DFT results

| Compound | Symmetry | Case | Functional | Remark | Result |
|---|---|---|---|---|---|
| Hf<sub>5</sub>Ba<sub>6</sub>S<sub>16</sub> | I4/mmm | - | HSE06 with spin–orbit coupling | - | intrinsic carrier concentration at 600 K 2.4e+14 cm^-3 |
| ZrVSe4 | C2/m | - | r2SCAN with spin–orbit coupling | - | V orbital moment for magnetization along [1 0 0.04] -0.036 Bohr magnetons; V orbital moment for magnetization along the b axis -0.023 Bohr magnetons |
| Fe<sub>2</sub>LaSr<sub>3</sub>O<sub>8</sub> | Amm2 | - | r2SCAN+U shifted to the HSE06 gap | - | α<sub>dir</sub>(589 nm) 23 per μm |
| AuAg<sub>2</sub>PSe<sub>4</sub> | I-4 | 197Au Mössbauer spectroscopy | r2SCAN+rVV10 | - | quadrupole splitting (QS) at the Au site -0.42 mm/s; Au-site V<sub>zz</sub> -3.93 ×10²¹ V/m²; Au quadrupolar asymmetry parameter η<sub>Q</sub> 0.00 |
| Pd<sub>3</sub>NiS<sub>4</sub> | P4<sub>2</sub>/m | hole carriers | HSE06 with spin–orbit coupling | - | thermoelectric power at 900 K and a carrier density of 1e+18 cm⁻³ 535 μV K⁻¹; thermoelectric power at 900 K and a carrier density of 1e+19 cm⁻³ 538 μV K⁻¹; thermoelectric power at 900 K and a carrier density of 1e+20 cm⁻³ 346 μV K⁻¹; thermoelectric power at 900 K and a carrier density of 1e+21 cm⁻³ 176 μV K⁻¹ |
| Rb3Ce3MgSe8 | R-3m | - | hybrid DFT (HSE06) | - | calculated energy gap 1.43 eV |
| amorphous Sc0.9Si0.1O1.55 on Ge | - | - | DFT (r2SCAN) | a learned potential made the glass; this method failed its lab check | density of the dielectric 3.573 g cm⁻³; electronic dielectric constant of the gate insulator 3.965 |
| K2Cu2IrO6 | R-3m | - | r2SCAN+U | - | K quadrupolar asymmetry parameter η<sub>Q</sub> 0.00; size of the K NMR quadrupolar coupling C<sub>Q</sub> 0.060 MHz; highest K NQR frequency 0.030 MHz |